monoclinic Co2Cu5(100) surface (C2/m, #12), 4.1-Å-thick slab by GGA-PBEsol -> E_vac − EF 4.76 eV
monoclinic WMo2Ge3Si3 (Cm, #8), vanadium dopant on a Mo site (next to 6 Ge and 4 Si), 1 out of 6 by HSE06 hybrid DFT -> substitution energy E_sub 0.16 eV
LaHfNbN3 (P21/m), neutral Nb vacancy, 24-atom cell by HISS -> density of states N(E) averaged over approximately EF ± 0.4 eV 0.156 states/eV per atom
ThPb3, thin film exposing the (111) face, ~11 Å thick by GGA-PBEsol -> lattice constant a 6.839 angstrom, avg. NN distance rNN 3.277 angstrom, height difference Δz between the highest and lowest atoms 8.638 angstrom
trigonal Au2CuSn3 (P312, #149), neutral point defect Sn(i), 36-atom supercell, referenced to the pure elements by vdW-DF (remark: doubtful: it includes the strain energy of another functional's geometry) -> E_form 2.27 eV
HfAu2Zn (Fm-3m) by GGA-PBEsol -> cell volume per atom 17.1 A^3/atom
BiF3 (Pnma), (100) surface, 9.8 Å film by r2SCAN+D4 -> calculated minimum vertical band gap 4.979 eV
tetragonal Mg2ZrPt3 (P4/mmm, #123) by r2SCAN meta-GGA -> density of states N(E) averaged over approximately EF ± 0.4 eV 0.459 states/eV per atom